Relaxed structures from a DFT study of interstitial H at the perfect screw dislocation in InP (F-43m)

They can include metastable forms and reference structures, such as a clean host or a free molecule. Learned potentials proposed many of the starting structures, and made any amorphous part.

The defect in the dipole's cell (HIn288P288, charge +3), relaxed in r2SCAN:
577
Lattice="22.1075 -20.4519 2.0873 21.4886 20.4519 -2.0897 0 0 16.707" pbc="T T T"
In 31.321 10.647 -1.026
P 14.401 9.715 -0.796
P 28.896 9.851 -0.799
In 14.392 7.16 -0.704
P 26.491 6.435 -0.608
P 21.649 9.803 -0.574
In 16.807 10.585 -0.639
In 24.057 10.677 -0.618
P 16.808 13.142 -0.604
In 26.461 14.111 -0.645
P 19.251 6.372 -0.547
In 21.655 7.247 -0.527
P 24.052 13.236 -0.545
In 19.211 14.017 -0.514
In 19.276 3.821 -0.384
P 19.191 16.572 -0.347
In 21.588 17.459 -0.33
In 42.379 0.417 0.025
P 21.501 20.006 -0.024
In 6.024 0.5 0.102
P 26.752 -3.8 0.416
In 14.693 -3.075 0.413
P 5.919 3.039 0.418
In 37.427 3.752 0.448
In 29.17 -2.954 0.521
P 35.016 2.829 0.62
P 12.343 -4.045 0.736
In 8.327 3.851 0.68
In 12.284 -6.563 0.819
P 8.33 6.418 0.787
P 31.634 -7.218 0.863
In 32.558 7.232 0.916
P 10.751 9.776 1.021
P 32.551 9.791 1.026
In 10.748 7.211 1.134
P 9.836 -7.247 1.18
In 34.034 -6.38 1.236
P 33.995 -3.779 1.334
In 30.096 3.967 1.335
P 30.118 6.495 1.251
In 13.175 10.581 1.25
In 27.691 10.706 1.319
P 13.227 2.89 1.378
P 15.616 6.333 1.418
P 27.695 13.269 1.408
P 11.146 -0.611 1.517
In 18.024 7.198 1.527
In 25.277 7.284 1.486
P 18.021 9.756 1.464
P 25.279 9.842 1.459
In 20.427 10.628 1.516
In 15.586 13.993 1.468
P 4.944 -3.781 1.639
In 36.439 -3.038 1.636
In 7.342 -2.875 1.556
P 27.725 3.031 1.629
In 15.624 3.776 1.582
P 22.873 6.406 1.568
P 20.42 13.186 1.573
In 22.824 14.061 1.562
H 31.682 0.285 1.656
P 20.492 2.964 1.734
In 22.888 3.851 1.726
P 22.794 16.616 1.743
P 36.256 -0.49 1.98
In 13.453 0.382 2.002
In 27.696 0.485 1.969
P 18.196 -0.468 2.11
P 25.339 -0.418 2.061
In 20.584 0.419 2.061
In 38.701 0.383 2.09
In 2.388 0.456 2.079
P 7.237 -0.353 2.171
P 20.811 -17.487 2.408
In 23.21 -16.599 2.414
P 23.101 -3.836 2.394
In 18.277 -3.018 2.388
P 15.879 -3.893 2.527
In 25.501 -2.957 2.454
P 38.653 2.92 2.506
In 4.72 3.879 2.522
P 23.184 -14.043 2.571
In 18.332 -13.261 2.61
In 25.591 -13.175 2.649
In 20.735 -9.827 2.621
P 20.727 -7.266 2.564
In 23.131 -6.393 2.575
P 15.92 -14.138 2.712
P 18.327 -10.7 2.673
P 25.59 -10.612 2.678
P 28.004 -7.178 2.729
In 15.89 -6.45 2.669
P 30.461 -3.76 2.724
In 11.035 -3.015 2.695
In 27.998 -9.741 2.82
P 9.552 3.129 2.842
In 33.819 3.778 2.825
In 13.487 -9.856 2.886
P 13.487 -7.302 2.922
In 30.428 -6.344 2.913
P 33.786 6.341 2.949
In 9.482 0.593 3.083
In 31.331 10.673 3.152
P 35.288 -7.312 3.3
In 8.627 -6.329 3.312
P 11.984 6.346 3.272
P 31.36 3.168 3.397
In 11.987 3.776 3.395
In 28.901 7.303 3.38
P 14.384 9.757 3.384
P 28.907 9.858 3.386
P 8.661 -3.754 3.511
In 32.841 -3.059 3.533
In 31.191 0.678 3.538
In 14.393 7.194 3.475
In 16.799 10.6 3.537
In 26.458 14.1 3.526
P 19.242 6.354 3.631
P 26.495 6.443 3.57
In 21.646 7.235 3.65
P 21.646 9.793 3.602
In 24.053 10.668 3.559
P 16.793 13.16 3.57
P 24.051 13.226 3.63
P 37.684 -3.901 3.697
P 16.85 2.916 3.717
In 26.504 3.892 3.712
In 19.201 14.028 3.665
In 40.084 -3.022 3.835
In 3.704 -2.949 3.771
P 24.112 3.004 3.827
In 19.256 3.797 3.796
P 19.171 16.585 3.833
In 21.571 17.469 3.853
P 40.004 -0.472 4.113
P 28.962 -0.393 4.068
In 16.887 0.38 4.136
In 24.177 0.459 4.14
P 14.451 -0.487 4.247
P 3.537 -0.414 4.161
P 21.805 -0.444 4.158
In 35.285 0.398 4.227
In 42.395 0.418 4.161
In 5.907 0.46 4.243
P 21.467 20.017 4.164
P 24.428 -17.45 4.485
In 19.575 -16.651 4.517
P 19.495 -3.874 4.484
In 21.891 -2.991 4.465
P 26.735 -3.788 4.592
In 14.629 -3.033 4.588
P 5.943 3.022 4.597
In 37.441 3.783 4.647
P 19.554 -14.093 4.684
P 26.803 -14.018 4.743
In 21.961 -13.214 4.664
P 21.956 -10.653 4.712
P 17.114 -7.302 4.742
P 24.358 -7.22 4.682
In 19.517 -6.43 4.651
In 29.142 -2.927 4.696
In 14.718 -13.28 4.837
In 17.119 -9.859 4.776
In 24.365 -9.783 4.754
In 26.766 -6.352 4.785
P 32.99 -0.645 4.754
P 35.038 2.895 4.847
In 29.211 -13.169 4.929
P 14.714 -10.728 4.93
P 29.209 -10.612 4.923
P 12.189 -3.776 4.885
In 8.324 3.968 4.902
P 31.638 -7.252 5.044
In 12.229 -6.369 4.987
P 8.316 6.501 4.977
In 32.552 7.22 5.088
In 31.631 -9.814 5.158
P 10.753 9.79 5.202
P 32.547 9.782 5.196
In 10.755 7.227 5.31
P 9.831 -7.213 5.362
In 34.088 -6.578 5.405
P 30.127 6.439 5.438
P 34.152 -4.056 5.494
In 13.175 10.587 5.468
In 27.679 10.706 5.494
P 13.21 2.826 5.589
In 30.108 3.889 5.572
P 15.608 6.311 5.588
P 18.018 9.751 5.632
P 25.273 9.834 5.636
P 27.676 13.26 5.589
In 7.365 -2.921 5.707
P 22.869 6.404 5.744
In 18.015 7.191 5.7
In 25.273 7.277 5.666
In 20.426 10.627 5.689
P 20.424 13.187 5.742
In 15.586 13.984 5.664
In 22.83 14.066 5.734
P 4.952 -3.798 5.808
In 36.508 -3.081 5.811
P 27.712 3.038 5.81
In 15.608 3.747 5.768
P 20.494 2.963 5.906
In 22.89 3.851 5.9
P 22.807 16.624 5.908
In 9.456 0.558 6.041
P 18.191 -0.481 6.205
P 36.576 -0.539 6.181
P 25.4 -0.402 6.244
In 20.571 0.416 6.198
In 27.784 0.503 6.151
P 7.119 -0.414 6.294
In 38.91 0.4 6.269
In 2.371 0.456 6.291
In 13.348 0.344 6.434
In 18.262 -3.026 6.546
P 20.807 -17.49 6.578
In 23.206 -16.606 6.584
P 23.112 -3.828 6.582
In 25.511 -2.942 6.645
P 23.184 -14.05 6.745
P 20.732 -7.259 6.749
P 15.867 -3.908 6.658
P 38.691 2.925 6.68
In 4.715 3.877 6.674
In 18.34 -13.247 6.79
In 25.591 -13.178 6.827
In 20.74 -9.819 6.802
In 15.887 -6.464 6.828
In 23.138 -6.387 6.757
P 15.931 -14.114 6.906
P 18.332 -10.688 6.858
P 25.583 -10.619 6.853
P 27.988 -7.207 6.899
P 30.416 -3.808 6.869
In 13.481 -9.862 7.022
In 27.996 -9.768 6.992
P 13.474 -7.305 7.017
P 32.963 -0.633 6.999
P 9.541 2.991 6.968
In 33.746 3.786 7.036
In 30.405 -6.372 7.079
In 11.04 -3.127 7.126
P 33.77 6.349 7.134
In 31.321 10.647 7.328
P 11.969 6.339 7.443
In 8.605 -6.35 7.504
In 32.849 -3.152 7.464
In 11.939 3.774 7.546
In 28.89 7.307 7.535
P 35.28 -7.308 7.56
P 11.145 -0.611 7.607
P 31.347 2.987 7.604
In 14.392 7.159 7.65
P 14.402 9.714 7.558
P 28.895 9.854 7.554
P 8.611 -3.791 7.725
P 26.491 6.431 7.746
In 16.807 10.585 7.715
In 24.057 10.678 7.736
P 16.808 13.142 7.749
In 26.46 14.111 7.708
P 19.25 6.372 7.807
In 21.655 7.246 7.828
P 21.649 9.803 7.779
P 24.051 13.237 7.809
In 19.211 14.018 7.84
P 37.676 -3.913 7.92
In 3.72 -2.936 7.939
P 16.882 2.931 7.897
In 26.504 3.877 7.911
In 40.073 -3.028 8.032
P 24.104 3.001 8.005
In 19.276 3.821 7.969
P 19.191 16.573 8.007
In 21.587 17.459 8.024
In 35.174 0.347 8.147
P 3.624 -0.396 8.336
P 21.765 -0.437 8.327
P 28.921 -0.42 8.281
In 17.093 0.403 8.307
In 24.155 0.454 8.292
P 21.502 20.006 8.329
P 14.764 -0.534 8.397
P 40.002 -0.484 8.371
In 42.382 0.417 8.377
In 6.024 0.499 8.455
In 31.258 0.554 8.542
In 21.872 -2.985 8.636
P 24.42 -17.447 8.662
In 19.597 -16.633 8.696
P 19.472 -3.865 8.656
In 21.97 -13.21 8.839
In 19.504 -6.424 8.827
P 26.75 -3.802 8.77
In 14.694 -3.075 8.767
P 5.919 3.039 8.771
In 37.419 3.751 8.803
P 19.565 -14.082 8.86
P 26.807 -14.016 8.922
P 21.961 -10.652 8.889
In 24.368 -9.784 8.932
P 17.097 -7.29 8.921
P 24.361 -7.224 8.86
In 29.16 -2.929 8.875
In 14.7 -13.258 9.019
In 17.105 -9.851 8.955
In 26.769 -6.36 8.961
P 35.017 2.826 8.984
In 8.327 3.85 9.034
In 29.209 -13.146 9.14
P 14.689 -10.695 9.107
P 29.215 -10.59 9.113
P 12.343 -4.045 9.089
P 8.33 6.418 9.14
P 31.635 -7.221 9.22
In 12.284 -6.563 9.172
In 31.642 -9.791 9.34
In 32.555 7.235 9.271
P 10.752 9.775 9.375
P 32.551 9.794 9.38
P 9.836 -7.246 9.533
In 10.748 7.21 9.488
In 34.036 -6.386 9.593
P 30.117 6.496 9.602
In 13.176 10.578 9.605
P 34.004 -3.792 9.696
P 13.227 2.89 9.732
In 30.128 3.965 9.677
In 27.69 10.708 9.673
P 15.616 6.333 9.772
In 25.278 7.284 9.839
P 18.021 9.756 9.818
P 25.279 9.842 9.812
P 27.695 13.27 9.762
In 15.587 13.992 9.823
In 7.342 -2.874 9.909
P 11.146 -0.611 9.871
In 15.624 3.776 9.935
P 22.873 6.405 9.921
In 18.024 7.198 9.88
In 20.427 10.629 9.87
P 20.419 13.186 9.927
In 22.824 14.062 9.916
P 4.944 -3.78 9.992
In 36.443 -3.04 9.99
P 27.745 3.016 9.982
P 20.492 2.964 10.087
In 22.889 3.85 10.08
P 22.793 16.616 10.097
P 36.274 -0.492 10.325
In 27.708 0.455 10.335
P 25.337 -0.417 10.416
In 13.454 0.382 10.355
In 20.582 0.42 10.414
In 38.709 0.384 10.439
In 2.389 0.457 10.433
P 18.194 -0.468 10.464
P 7.236 -0.352 10.524
P 23.098 -3.837 10.747
In 18.276 -3.018 10.742
P 20.813 -17.487 10.761
In 23.211 -16.598 10.768
In 25.497 -2.955 10.806
P 23.184 -14.043 10.924
P 20.726 -7.266 10.918
In 23.131 -6.394 10.928
P 15.879 -3.893 10.88
P 38.658 2.921 10.856
In 4.72 3.879 10.876
In 18.332 -13.261 10.964
In 25.591 -13.175 11.003
P 18.327 -10.7 11.027
P 25.59 -10.613 11.031
In 20.735 -9.827 10.975
In 15.891 -6.449 11.023
In 11.036 -3.015 11.048
P 15.921 -14.138 11.067
P 28.005 -7.179 11.081
P 30.464 -3.758 11.067
In 13.487 -9.855 11.24
In 27.998 -9.741 11.174
P 9.552 3.129 11.195
In 33.793 3.778 11.177
P 13.487 -7.302 11.275
In 30.426 -6.335 11.265
P 33.787 6.343 11.302
In 9.482 0.593 11.437
In 31.287 0.59 11.484
In 31.331 10.675 11.505
P 11.984 6.346 11.626
P 35.29 -7.317 11.657
In 8.627 -6.328 11.665
P 31.357 3.124 11.738
In 11.987 3.775 11.749
In 28.901 7.305 11.728
P 14.385 9.756 11.739
P 28.906 9.86 11.738
In 14.394 7.193 11.829
P 8.662 -3.753 11.864
In 32.843 -3.038 11.876
P 26.496 6.441 11.921
In 16.799 10.6 11.892
In 24.054 10.668 11.912
P 16.793 13.159 11.925
In 26.459 14.099 11.88
In 26.513 3.887 12.047
P 19.242 6.354 11.984
In 21.647 7.235 12.003
P 21.647 9.793 11.956
P 24.051 13.226 11.983
In 19.201 14.028 12.019
P 37.686 -3.903 12.052
In 3.704 -2.949 12.126
P 16.85 2.916 12.07
In 19.255 3.798 12.149
In 40.085 -3.023 12.189
P 24.116 3.005 12.179
P 19.171 16.585 12.188
In 21.571 17.469 12.208
P 29.043 -0.357 12.413
P 40.007 -0.472 12.466
P 3.536 -0.414 12.516
P 21.801 -0.444 12.512
In 16.887 0.38 12.49
In 42.397 0.418 12.515
In 24.172 0.459 12.487
P 21.466 20.017 12.519
P 14.451 -0.487 12.601
In 35.284 0.383 12.562
In 5.907 0.46 12.597
P 24.429 -17.45 12.838
P 19.495 -3.873 12.838
In 21.891 -2.992 12.818
In 19.578 -16.649 12.869
P 26.742 -3.784 12.939
In 14.629 -3.033 12.942
P 19.556 -14.092 13.037
In 21.962 -13.212 13.018
P 24.36 -7.218 13.034
In 19.517 -6.429 13.004
In 29.138 -2.883 13.018
P 32.975 -0.62 13.026
P 5.943 3.022 12.95
In 37.445 3.783 12.995
P 26.804 -14.017 13.097
P 21.957 -10.652 13.065
In 17.12 -9.858 13.129
In 24.366 -9.781 13.107
P 17.115 -7.301 13.095
In 26.769 -6.348 13.136
In 14.716 -13.279 13.189
P 12.19 -3.775 13.238
P 35.046 2.889 13.183
In 29.211 -13.168 13.283
P 14.715 -10.727 13.283
P 29.21 -10.612 13.277
In 12.23 -6.368 13.341
In 8.325 3.969 13.256
P 8.316 6.501 13.33
P 31.638 -7.251 13.395
In 32.55 7.223 13.433
In 31.631 -9.812 13.51
P 32.547 9.784 13.549
P 10.753 9.791 13.555
P 9.831 -7.211 13.715
In 10.755 7.228 13.663
In 34.087 -6.576 13.758
P 34.151 -4.055 13.839
P 30.127 6.44 13.786
In 13.175 10.588 13.822
In 27.68 10.704 13.847
P 13.21 2.826 13.943
In 30.109 3.886 13.865
P 15.608 6.311 13.942
P 27.677 13.259 13.943
In 25.274 7.276 14.015
P 18.019 9.751 13.986
P 25.273 9.834 13.989
In 20.427 10.627 14.043
In 15.585 13.984 14.018
In 7.365 -2.921 14.061
In 15.609 3.746 14.122
P 22.87 6.405 14.097
In 18.016 7.19 14.054
P 20.425 13.187 14.096
In 22.831 14.066 14.087
P 4.953 -3.798 14.162
In 36.505 -3.086 14.165
P 27.715 3.043 14.156
In 22.891 3.852 14.249
P 20.494 2.963 14.259
P 22.808 16.623 14.262
In 27.778 0.502 14.444
In 9.457 0.558 14.394
P 36.579 -0.541 14.525
P 18.191 -0.481 14.56
P 7.119 -0.414 14.648
P 25.399 -0.403 14.59
In 20.57 0.416 14.552
In 38.913 0.399 14.622
In 2.37 0.456 14.646
In 13.348 0.344 14.788
P 20.809 -17.489 14.931
In 23.207 -16.605 14.937
P 23.114 -3.827 14.935
In 18.262 -3.026 14.9
P 15.868 -3.908 15.012
In 25.515 -2.943 14.99
P 38.693 2.925 15.03
In 4.715 3.878 15.028
P 23.185 -14.049 15.098
In 18.341 -13.246 15.143
P 20.733 -7.258 15.102
In 23.14 -6.387 15.109
In 25.591 -13.177 15.18
P 18.333 -10.688 15.212
P 25.584 -10.618 15.207
In 20.741 -9.818 15.155
In 15.887 -6.463 15.181
P 30.408 -3.803 15.204
P 15.933 -14.114 15.257
In 27.996 -9.767 15.345
P 27.988 -7.205 15.251
P 32.992 -0.64 15.27
P 9.541 2.991 15.322
In 13.481 -9.861 15.375
P 13.475 -7.304 15.371
In 30.404 -6.368 15.427
In 33.789 3.797 15.356
In 11.04 -3.127 15.479
P 33.772 6.355 15.48
In 32.836 -3.159 15.799
P 11.969 6.339 15.797
P 35.28 -7.307 15.913
In 8.605 -6.35 15.858
P 31.352 3.075 15.948
In 11.939 3.774 15.9
In 28.893 7.302 15.884
P 11.145 -0.611 15.961
P 8.611 -3.791 16.078
In 26.497 3.883 16.246
P 37.674 -3.912 16.275
In 3.72 -2.936 16.293
P 16.883 2.931 16.251
In 40.071 -3.028 16.386
P 24.102 3.002 16.356
In 35.193 0.356 16.49
In 31.14 0.612 16.479
P 28.879 -0.438 16.622
In 24.156 0.455 16.641
P 39.997 -0.484 16.728
P 3.624 -0.396 16.69
P 21.767 -0.436 16.68
In 17.093 0.403 16.661
P 14.764 -0.534 16.752
P 24.42 -17.446 17.016
In 19.599 -16.632 17.049
P 19.474 -3.864 17.01
In 21.874 -2.985 16.989
P 19.566 -14.081 17.213
In 21.971 -13.209 17.192
P 21.962 -10.651 17.242
P 24.362 -7.223 17.214
In 19.505 -6.423 17.18
P 26.807 -14.015 17.275
In 17.107 -9.85 17.308
In 24.369 -9.783 17.286
P 17.098 -7.289 17.275
In 26.771 -6.36 17.313
In 14.704 -13.254 17.369
In 29.209 -13.145 17.493
P 14.69 -10.692 17.46
P 29.215 -10.589 17.466
In 31.643 -9.79 17.692
